Simulation summary

Compound, System, Method, Remark, Result
freestanding (110)-oriented nonpolar Pbcn Hf0.5Zr0.5O2 thin film with a thickness of 6 cation layers, "indices in the a, b, c = 5.0, 5.7, 5.2 Å setting, Hf/Zr alternating plane by plane, adsorbate-free", r2SCAN+rVV10, not checked against measurements, average cation Bader charge in cation layer 1 from the surface (averaged over both surfaces) 2.63 e; average cation Bader charge in cation layer 2 from the surface (averaged over both surfaces) 2.68 e; average cation Bader charge in cation layer 3 from the surface (averaged over both surfaces) 2.68 e
unsupported (010) nanosheet comprising 6 cationic layers of m-ZrO2 (P21/c), pristine surface, r2SCAN+rVV10, not checked against measurements, average cation Bader charge in cation layer 1 from the surface (averaged over both surfaces) 2.62 e; average cation Bader charge in cation layer 2 from the surface (averaged over both surfaces) 2.66 e; average cation Bader charge in cation layer 3 from the surface (averaged over both surfaces) 2.67 e
unsupported (-101) nanosheet comprising 8 cationic layers of m-HfO2 (P21/c), surface peroxide formed by adding 1 O to each face of the 35 Å² cell, r2SCAN+rVV10, not checked against measurements, average cation Bader charge in cation layer 1 from the surface (averaged over both surfaces) 2.59 e; average cation Bader charge in cation layer 2 from the surface (averaged over both surfaces) 2.65 e; average cation Bader charge in cation layer 3 from the surface (averaged over both surfaces) 2.65 e; average cation Bader charge in cation layer 4 from the surface (averaged over both surfaces) 2.65 e